DFT results

formula	system	theory	remark	segregation energy from the sixth atomic layer to the second atomic layer (a fourfold site) (negative if favourable) [eV]	segregation energy from the sixth atomic layer to the second atomic layer (a threefold site) (negative if favourable) [eV]	segregation energy from the sixth atomic layer to the fourth atomic layer (negative if favourable) [eV]
clean GaAs(111)A-2×2	neutral Sb atom on As's site, 1.66 nm² cell	rev-vdW-DF2//r2SCAN+rVV10	r2SCAN+rVV10 missed its lab check	-0.12	-0.24	-0.06